thermal ALD of W on W(110) from WH2Cp2, then O3, then H2, doses: 10 Pa for 2 s then 100 Pa for 10 s then 100 Pa for 10 s, with 5 s purges by a mean-field microkinetic model on RPBE//rev-vdW-DF2 (worse than guessing on published processes) (remark: this model missed its lab check; the precursor already loosens a ligand as it lands; the model has no sink for the precursor's carbon, so any that stays limits growth; saturation is unsure, as dense layers rebuild the surface; self-limited growth, with solid W17O47 favoured) -> net growth per cycle (GPC) of W at 200 °C 1.6 atoms/nm², net growth per cycle (GPC) of W at 300 °C 1.5 atoms/nm²